Computed values

amorphous InGaZnO4 (cooled at 270 K/ps), Zn atom (bonded to 4 O; 2.51 Å from the defect) at interstitial H (charge -1; as a hydroxyl; nearest metals Zn at 2.4 Å, Zn at 2.5 Å, Ga at 2.5 Å, Zn at 2.9 Å and Zn at 3.1 Å) by LAK on r²SCAN geometries (remark: such values missed their lab check; a learned potential made the glass; metals trap two of the electrons, and in HSE06 such forms are almost never as stable as charge +1) → ⁶⁷Zn quadrupole coupling constant (C_Q) 20.6 MHz